DFT results

compound & symmetry & case & method & remark & defect formation enthalpy ΔH$_f$ [eV] \\
\hline
Hf4GaN2 & P21/m & neutral Hf vacancy (3-fold site), 28-atom cell, from the pure elements & DFT-r2SCAN & - & 2.1 \\
ordered ScTe$_{0.25}$Se$_{0.75}$ & #47 & neutral missing Se atom (v$_{\mathrm{Se}}$) (site 1 of 2), 32-atom supercell, elemental reference states & OFR2 & doubtful: it includes the strain energy of another functional's geometry & 4.0 \\
Ba2Sr7 & P-31m & neutral Ba vacancy, 27-atom cell, Sr-rich & PET-OMat-S (machine-learned potential) & - & 0.9 \\
ordered W$_{0.25}$Mo$_{0.75}$ & #223 & neutral Mo-on-W antisite (Mo$_{\mathrm{W}}$), in the tungsten-rich limit, using a cell of 32 atoms & PET-MAD-S 1.6 (machine-learned potential) & - & -0.1 \\
Pt$_{14}$RhW & #123 & neutral missing Pt atom (v$_{\mathrm{Pt}}$) (site 4 of 5), 32-atom supercell, elemental reference states & DFT-PBEsol & - & 1.2 \\
ordered SnS$_{0.2}$Te$_{0.8}$ & #12 & neutral missing Sn atom (v$_{\mathrm{Sn}}$) (site 2 of 3), 30-atom supercell, elemental reference states & DFT-r2SCAN & doubtful: the cells may differ in a second way, such as a distortion that only some of them made, so their differences needn't come from the stated change & 0.3 \\
AsOsZr & #157 & neutral missing As atom (v$_{\mathrm{As}}$) (next to 3 Os and 6 Zr), 27-atom supercell, elemental reference states & r²SCAN+SOC & doubtful: it includes the strain energy of another functional's geometry & 3.2 \\
Al$_5$Ti$_2$ & #2 & neutral N interstitial defect (N$_{\mathrm{i}}$), in the aluminum-rich limit, using a cell of 28 atoms & DFT-r2SCAN & - & -1.8 \\
AlAsSe$_3$ & #12 & neutral Ar interstitial defect (Ar$_{\mathrm{i}}$), 30-atom supercell, elemental reference states & r²SCAN+rVV10 & doubtful: it includes the strain energy of another functional's geometry & 0.8 \\
GeBiTe3 & P-1 & neutral F interstitial, 30-atom cell, from the pure elements & SevenNet-0 (machine-learned potential) & doubtful: it includes the strain energy of another functional's geometry & -2.1 \\
Ba$_2$PdRh$_3$Sb$_4$ & #115 & neutral missing Sb atom (v$_{\mathrm{Sb}}$) (site 3 of 3), 30-atom supercell, elemental reference states & PET-MAD-S 1.6 (machine-learned potential) & - & 2.7 \\
BCaGe$_2$Ru$_2$ & #123 & neutral missing B atom (v$_{\mathrm{B}}$), 24-atom supercell, elemental reference states & DFT-PBEsol & - & -0.5 \\